According to GW (G0W0@PBE), TiSiC2 (P3m1) (-3% uniaxial strain along [0001], other dimensions held) (remark: doubtful: the step to a band edge, which was taken from another method's bands, may not hold here) has a theoretical band gap of 1.8 eV.